We ran r2SCAN+D3(BJ)-ATM on vanadium cadmium bromide (V2CdBr6) in C2/m (remark: not the ground state) and found that its ΔEf is -1.38 eV per atom.
When ordered K0.25Na0.75CuS in C2/m is calculated with PBEsol, the KCuS–NaCuS mixing energy (P63/mmc endmembers as reference) is 9.269 meV atom⁻¹.
We ran r2SCAN+D3(BJ) on a Mg_Pt center in sudovikovite (PtSe2) (doped with 16.7% magnesium) and found that its unit-cell edge length a is 3.756 Å, its lattice parameter c is 5.069 Å, its avg. dopant–NN distance (6 neighbors) is 2.649 Å and its relative change in volume per atom is -1.659 %.
We ran r2SCAN on intermetallic Pd4Cu3Sn2 in C2/m and found that its ΔEf is -0.32 eV per atom.
We ran PBEsol on a (11-20)-oriented surface of intermetallic CoNi3 in R-3m (4.9 Å slab) and found that its work function Φ is 4.56 eV.
When a (100)-oriented surface of potassium silver fluoride (KAgF5) in C2/m (12.7 Å slab) is calculated with HSE06, the DOS near EF (about ±0.2 eV) is 0.059 states/eV per atom.
When a neutral C vacancy (next to 3 V and 3 Zr) in ZrV3C4 in R-3m (32-atom cell) is calculated with r2SCAN, the DOS near EF (about ±0.4 eV) is 0.485 states/eV per atom.
We ran MACE-MPA-0 (machine-learned potential) on CsCl-type NpAs and found that its longitudinal wave speed cL in a polycrystal is 2.944 km s⁻¹, its polycrystalline shear wave velocity is 1.036 km s⁻¹ and its θD^el is 126.3 K.
We ran WC+SOC on the (11-20) surface of HfTe in P-6m2 (11.1 Å film) and found that its DOS near EF (about ±0.2 eV) is 0.488 states/eV per atom.
We ran r2SCAN+rVV10 on Ga substituting for Sn in SnSSe in P63mc (1 in 8) and found that its energy of substitution is 0.73 eV.
We ran r2SCAN+rVV10 on a (100)-oriented surface of yttrium germanide (YGe) in Pnma (3.9 Å slab) (remark: doubtful: it includes the strain energy of another functional's geometry) and found that its surface energy γ is 1.80 J m⁻².
When Fe substituting for Cu in YZrCu4Si4 in P4/mmm (6.25% Fe) is calculated with r2SCAN, the DOS near EF (about ±0.4 eV) is 0.227 states/eV per atom, the degree of spin polarisation around EF is -4.83 %, the net spin magnetic moment per cell is 1.649 μB and the largest local magnetic moment (spin contribution) is 1.808 μB.
When strontium tin oxide (SrSnO3) in P2_1/m is calculated with DD-r2SCANH, the theoretical largest spacing between adjacent energy levels near the Fermi level is 5.540 eV and the theoretical highest occupied to lowest unoccupied eigenvalue gap is 5.540 eV. Experimentally, SrSnO3 (Pnma) has a band gap of 3.93 eV.
We ran PET-OMat-S (machine-learned potential) on a neutral N_i center in Hf2Ti2CN3 in R3m (pure-element reservoirs, 32-atom supercell) and found that its ΔEf is 2.99 eV.
We ran HISS on the (110) surface of CoNiGe in Pmc21 (10.0 Å film) and found that its total magnetic moment per atom is 0.65 μB per atom.
We ran HSE06 on a F_O center in La2Cd2PSbO2 in P4mm (1 out of 8) (remark: doubtful: it includes the strain energy of another functional's geometry) and found that its energy of substitution is 0.78 eV.
When a (001)-oriented surface of zirconium niobium carbide (Zr4NbC4) in I4/m (4.7 Å slab) is calculated with r2SCAN, the average nearest-neighbor distance is 2.199 Å, the vertical distance between the film's topmost and bottommost nuclei is 2.302 Å and the minimum distance between any two atoms is 2.191 Å.
When a neutral Sn vacancy in Sc2ZnSnN4 in Pm (32-atom cell) is calculated with PBEsol (remark: doubtful), the net spin magnetic moment per cell is 4 μB.
When Sr substituting for K in KTaO3 in Pm-3m (12.5% Sr) is calculated with r2SCAN, the unit-cell edge length a is 3.994 Å, the avg. dopant–NN distance (12 neighbors) is 2.776 Å and the relative change in volume per atom is 0.307 %.
We ran rigid-ion Morse (force field) on Mg2Ge3O8 in C2/m and found that its V/N is 10.6 Å³/atom.
When a (100)-cut slab of palladium fluoride (PdF4) (ca. 12 Å thick, outermost fluorine exchanged for bromine) is calculated with HISS (remark: doubtful: this k-mesh is coarse for a metal), the EA is 7.64 eV.
We ran r2SCAN+SOC on intermetallic La2Pd2ZnSn in Pmc2_1 (remark: doubtful: it includes the strain energy of another functional's geometry) and found that its LaPdZn–LaPdSn mixing energy (Pnma endmembers as reference) is 16.70 meV atom⁻¹.
We ran HSE06 on a (11-20)-oriented surface of intermetallic CoPdNi2 in P3m1 (6.4 Å slab) (remark: doubtful: the run may have ended in a false, metastable or unconverged electronic or spin state) and found that its total magnetic moment per atom is 1.10 μB per atom.
We ran PET-MAD-S 1.6 (machine-learned potential) on intermetallic Rh2Pt7 in P-31m and found that its V/N is 15.0 Å³/atom.